MACE-MPA-0 (machine-learned potential) gives a neutral Ga monovacancy (site 1 of 3) in orthorhombic As<sub>6</sub>Ga<sub>5</sub>In (Pmm2, #25) (24-atom supercell, elemental reference states) an energy of formation of 2.38 eV. PBEsol gives a neutral Sb vacancy (site 4 of 4) in Ga5Al2Sb7 (Imm2) (28-atom cell, from the pure elements) an energy of formation of 2.64 eV.